TaS3 [C2/m], r2SCAN structure, axes b < c < a | r2SCAN + spin-orbit coupling + Boltzmann transport with a constant mean free path (remark: not checked against measurements; without dispersion, so weakly bound layers or chains may lie too far apart) | transverse orbital magnetoresistance Δρ/ρ (averaged over three axes, with field times mean free path at 100 T nm): 1.9 % | transverse orbital magnetoresistance Δρ/ρ (averaged over three axes, with field times mean free path at 1000 T nm): 110 % | longitudinal orbital magnetoresistance Δρ/ρ (averaged over three axes, with field times mean free path at 100 T nm): 1.8 % | longitudinal orbital magnetoresistance Δρ/ρ (averaged over three axes, with field times mean free path at 1000 T nm): 61 %
orthorhombic LuPdGe [Imm2], r²SCAN meta-GGA geometry, axes labelled b, c, a from longest to shortest | r2SCAN + Boltzmann transport with a constant mean free path (remark: not checked against measurements) | transverse orbital magnetoresistance Δρ/ρ (averaged over three axes, with field times mean free path at 100 T nm): 3.8 % | transverse orbital magnetoresistance Δρ/ρ (averaged over three axes, with field times mean free path at 1000 T nm): 100 % | longitudinal orbital magnetoresistance Δρ/ρ (averaged over three axes, with field times mean free path at 100 T nm): 1.5 % | longitudinal orbital magnetoresistance Δρ/ρ (averaged over three axes, with field times mean free path at 1000 T nm): 23 %
hexagonal YMg2Cu9 [P63/mmc], after r2SCAN structural relaxation | PBEsol + Boltzmann transport with a constant mean free path (remark: not checked against measurements) | transverse orbital magnetoresistance Δρ/ρ (averaged over three axes, with field times mean free path at 100 T nm): 11 % | transverse orbital magnetoresistance Δρ/ρ (averaged over three axes, with field times mean free path at 1000 T nm): 180 % | longitudinal orbital magnetoresistance Δρ/ρ (averaged over three axes, with field times mean free path at 100 T nm): 5.1 % | longitudinal orbital magnetoresistance Δρ/ρ (averaged over three axes, with field times mean free path at 1000 T nm): 55 %